crystal  symmetry  system  theory  remark  work function φ [eV]
Cu₂NiSi  I4̄m2, #119  (100) face, 9.0 Å thin film  LDA  -  4.96
InAgLaSr  -  (110) surface slab, ~8 Å thick  HISS+SOC  -  3.20
Pt₄Ti  Imma, #74  (100) face, 7.9 Å thin film  HSE06  -  4.87
Pt₄YGe  -  (001) surface slab, roughly 14 angstroms thick, using the ordered phase's crystallographic axes, outermost yttrium atoms replaced by lutetium  r2SCAN  -  4.06
Ga₂Ba₃Ge₂  Immm, #71  (010) face, 12.4 Å thin film  r2SCAN  -  3.24
GaPt₃Sc₄  R3̄m, #166  (112̄0) face, 6.9 Å thin film  PBEsol  -  3.74
AuPd₂Zr  I4/mmm, #139  (100) face, 8.1 Å thin film  HSE06  -  4.13
Fe4Pt2Pd2Ni  C2/m  (100) surface, 16.1 Å film  r2SCAN  -  4.42
Bi₂SnIn₂Ca  Pmc2₁, #26  (010) face, 10.7 Å thin film  optB88-vdW  -  2.70
Nb₂PdS₆  C2/m, #12  freestanding sheet, layer number N = 1  r2SCAN  -  5.73
GaNiSc₂  -  (110) surface slab, roughly 9 angstroms thick, using the ordered phase's crystallographic axes, outermost nickel atoms replaced by palladium  PBEsol  -  3.84
SnAg  I4/m, #87  (110) face, 22.5 Å thin film  HSE06  -  4.22
Al₈Cr  I4/mmm, #139  (001) face, 3.9 Å thin film  r2SCAN  -  4.50
SrCaSi4  I-4m2  (100) surface, 8.6 Å film  LDA  -  3.06
CuNiNb₆  I4/mmm, #139  (100) face, 11.6 Å thin film  N12  -  4.07
Al₂InTi₃  P4/mmm, #123  (101) face, 8.4 Å thin film  rev-vdW-DF2  -  3.92
B2 CdLu  -  (110) face, 15.3 Å thin film  r²SCAN+SOC  -  3.89
Co5Pt6Ni  Immm  (001) surface, 16.9 Å film  r2SCAN  -  5.07
PtSn4-type Sn₄Ir  -  (010) face, 11.5 Å thin film  r2SCAN  -  4.47
Zn₄PtY₅  P4/mmm, #123  (101) face, 13.8 Å thin film  HSE06  -  3.40
RuSr₂KO₅  Immm, #71  (010) face, 9.1 Å thin film  HSE06  not the ground state  5.18
Sn₂Rh₄YCa  P6̄m2, #187  (112̄0) face, 4.4 Å thin film  HSE06  -  3.64
Al₆Ga₂Co  P6̄2m, #189  (101̄0) face, 17.8 Å thin film  HSE03  -  4.28
Pt₄Fe₃Ti₂  C2/m, #12  (001) face, 7.7 Å thin film  HISS  -  4.13
Heusler InAu₂Gd  -  (110) face, 9.8 Å thin film  HSE06  -  3.72
CuRh₈  I4/mmm, #139  (110) face, 16.9 Å thin film  r²SCAN+SOC  -  5.12
Ag₂PdBa  R3̄m, #166  (112̄0) face, 4.6 Å thin film  HSE06  -  2.56
Y4PtIn3  -  (110) film, about 10 Å thick (on the ordered crystal's own axes), with Lu for the outermost Y  HSE06  doubtful: this k-mesh is coarse for a metal  3.70
MoNbSi  Pnma, #62  (001) face, 8.0 Å thin film  r2SCAN  -  4.49
Sb₄STe₅  -  neutral vacancy on the Sb sublattice (V_{Sb}) (next to 2 S and 4 Te) in a sheet, 40-atom host supercell  HSE06  -  4.31
La3Pd6Zn2Al  -  (10-10) film, about 10 Å thick (on the ordered crystal's own axes)  PBEsol  -  3.54
Ta3Te2  I4/mmm  sheet, 1 layer  rev-vdW-DF2  doubtful  3.73